According to PBEsol, the point defect Fe_Rh^0 in FeRhCa3O6 [R-3c] (44-atom cell, from the pure elements) has a ΔEf of -1.3 eV.
According to PBEsol, the point defect Rh_Mg in zinc blende MgSe (1 in 27) has a calculated largest gap near EF of 0.626 eV and a calculated E_LUMO − E_HOMO of 0.578 eV. In experiments on undoped MgSe (zincblende, F-43m), the band gap is 4.0 eV.
According to HSE06, a (0001)-cut slab of Mo2Ta5 (about 13 Å thick ({111} on the underlying cubic axes), with V for the outermost Ta) has a D(E) averaged from about 0.2 eV below to about 0.2 eV above EF of 0.677 states/eV per atom, a spin polarisation near the Fermi level of 17.79 % and a largest atomic spin magnetic moment of 2.355 Bohr magnetons.
According to r2SCAN+D3(BJ), the point defect V_Se^0 (next to 2 Ti and 1 Zr) in Sn2TiZr2Se10 [C2/m] (30-atom cell) has a mean radial displacement of the defect's first coordination shell (positive outward) of 0.407 Å and a displacement d_max of the most displaced host atom of 0.499 Å.
According to vdW-DF2, the point defect Hf_Fe in AlFeRu2 [R-3m] (1 in 8) has a D(E) averaged from about 0.4 eV below to about 0.4 eV above EF of 0.735 states/eV per atom, a spin polarisation near the Fermi level of 2.29 %, a total spin magnetic moment of the cell of 3.002 Bohr magnetons and a largest atomic spin magnetic moment of 2.522 Bohr magnetons.
According to r2SCAN, HfTiCN [Pmm2] has a D(E) averaged from about 0.4 eV below to about 0.4 eV above EF of 0.272 states/eV per atom.
At the HSE06 level, the (11-20) surface of PtCaP [P-6m2] (4.0 Å film) shows a D(E) averaged from about 0.2 eV below to about 0.2 eV above EF of 0.491 states/eV per atom.
According to r2SCAN+D4, Zn4Se3Te [Pmm2] has a calculated largest gap near EF of 1.647 eV and a calculated E_LUMO − E_HOMO of 1.647 eV.
At the r2SCAN level, the (110) surface of Ag4Si [P-421c] (7.7 Å film) (remark: doubtful) shows a D(E) averaged from about 0.2 eV below to about 0.2 eV above EF of 0.226 states/eV per atom.
According to HSE06, the (001) surface of Ni8Co4Fe [C2/m] (10.1 Å film) (remark: doubtful: the cells may be in different spin or electronic states, so their differences needn't come from the stated change) has a D(E) averaged from about 0.2 eV below to about 0.2 eV above EF of 0.241 states/eV per atom, a spin polarisation near the Fermi level of -15.48 % and a largest atomic spin magnetic moment of 3.295 Bohr magnetons.
According to LDA, the point defect Mn_Fe in FeKSe2 [C2/c] (1 in 8) has a total spin magnetic moment of the cell of 0.920 Bohr magnetons and a largest atomic spin magnetic moment of 3.377 Bohr magnetons.
According to r2SCAN+D3(BJ)+SOC, the (11-20) surface of Pd2BaGe [P6_3/mmc] (10.9 Å film) (remark: doubtful) has a D(E) averaged from about 0.2 eV below to about 0.2 eV above EF of 0.651 states/eV per atom.
At the PBEsol level, BiPd14Zr [P4/mmm] shows a D(E) averaged from about 0.4 eV below to about 0.4 eV above EF of 1.027 states/eV per atom.
According to r2SCAN, the point defect Cd_Ge in Ge2N2O [Cm] (1 in 12) has a substitutional energy of 5.6 eV.
According to r2SCAN-L, Sb2AsTeS [C2/m] (remark: doubtful: it includes the strain energy of another functional's geometry) has an E_f of -0.1 eV per atom.
At the mBEEF level, the point defect W_V (site 2 of 2) in V2NbTa3C6 [P3m1] (1 in 8) (remark: doubtful: the cells may differ in a second way, such as a distortion that only some of them made, so their differences needn't come from the stated change) shows a D(E) averaged from about 0.4 eV below to about 0.4 eV above EF of 0.375 states/eV per atom.
According to PBEsol, the point defect Zn_Ta in rock salt TaC (1 in 27) has a D(E) averaged from about 0.4 eV below to about 0.4 eV above EF of 0.290 states/eV per atom.
According to r2SCAN+SOC, the point defect Mg_Hg in cinnabar HgTe (1 in 12) (remark: doubtful: it includes the strain energy of another functional's geometry) has a substitutional energy of -1.4 eV.
According to HSE06, the point defect He_i^0 in Sn3AuSr3 [P-1] (28-atom cell) has a D(E) averaged from about 0.4 eV below to about 0.4 eV above EF of 0.238 states/eV per atom.
At the HSE06+D3(BJ) level, GaAl4InTe3Se3 [Cm] shows a calculated band gap of 2.0 eV.
According to SevenNet-l3i5 (machine-learned potential), Y6AsBi3Sb2 [C2] has an E_f of -1.1 eV per atom.
At the rev-vdW-DF2 level, the point defect Bi_Sn in SnAu5 [R32] (1 in 4) (remark: doubtful: it includes the strain energy of another functional's geometry) shows a substitutional energy of 0.5 eV.
At the PBEsol+DMFT level, Co3AlMo2Ti6 [Cmmm] shows a maximum PM-phase persistent d-shell moment of 0.369 Bohr magnetons, a max. d-shell μ_inst of 1.710 Bohr magnetons and a m*/m_band of 1.416.
According to r2SCAN, the point defect V_Pd^0 (10-fold site) in Pd8Pt4Ba [C2/m] (26-atom cell) has a mean radial displacement of the defect's first coordination shell (positive outward) of -0.024 Å and a displacement d_max of the most displaced host atom of 0.183 Å.
At the r2SCAN+rVV10 level, the (100) surface of Ni4Rh [I4/m] (8.4 Å film) (remark: doubtful: it includes the strain energy of another functional's geometry) shows an E_surf of 2.9 J/m².
According to r2SCAN, the point defect Br_I (6-fold site) in HgAgSI [Pmma] (1 in 8) has a lattice constant a of 10.07 Å, a unit cell dimension b of 4.648 Å, a unit-cell edge length c of 10.09 Å, a ⟨d⟩ from the doped site to its 6 NNs of 3.256 Å and a relative variation of the volume per atom of -1.117 %.
According to r2SCAN, the (010) surface of SnGe2SeTe2 [Cm] (8.3 Å film) (remark: doubtful: it includes the strain energy of another functional's geometry) has an E_surf of 0.2 J/m².
According to PBEsol, Pd substituting for Au (4-fold site) in BaAu2GaSi [Cmme] (1 in 12) has a D(E) averaged from about 0.4 eV below to about 0.4 eV above EF of 0.510 states/eV per atom.
At the PBEsol+DMFT level, a 2D slab of CoTe [P4/nmm] (1 layer) shows a maximum PM-phase persistent d-shell moment of 0.277 Bohr magnetons, a max. d-shell μ_inst of 1.461 Bohr magnetons and a m*/m_band of 1.388.
According to SevenNet-l3i5 (machine-learned potential), GaInAsSb [P3m1] has an elastic stiffness constant C44 of 17.65 GPa, a Poisson's ratio (Voigt–Reuss–Hill average) of 0.300, an aggregate compressional wave velocity VP of 3.571 km/s, an aggregate shear-wave velocity VS of 1.908 km/s and an elastic-constant Debye temperature TD of 205.0 K.
At the rVV10 level, Si5C [P2/m] shows a D(E) averaged from about 0.4 eV below to about 0.4 eV above EF of 0.098 states/eV per atom.
According to SevenNet-0 (machine-learned potential), GaCoRhFe [F-43m] has a B0 of 201 GPa.